DFT results

derived from a search for surface states (r²SCAN) gives BaMgO<sub>2</sub> in No. 152 (remark: may differ on a face or cut of like energy) a share of the crystal's semilocal gap that the face keeps of 65 %. derived from a search for surface states (r²SCAN) predicts that Ba<sub>2</sub>As<sub>2</sub>O<sub>7</sub> (barium pyroarsenate) in No. 62 has a share of the crystal's semilocal gap that the face keeps of 100 %. derived from a search for surface states (r²SCAN) predicts that Sn(SO<sub>4</sub>)<sub>2</sub> (tin(IV) sulfate) in No. 14 (remark: may differ on a face or cut of like energy) has a share of the crystal's semilocal gap that the face keeps of 90 %. derived from a search for surface states (r²SCAN) predicts that Be<sub>3</sub>WN<sub>4</sub> in No. 215 (remark: may differ on a face or cut of like energy; a learned potential puts a cut that couldn't be used 0.51 J/m² lower) has a share of the crystal's semilocal gap that the face keeps of 69 %.